Computed values

1. orthorhombic HfRhGe in Pnma: r2SCAN meta-GGA net moment 0.0 μB/atom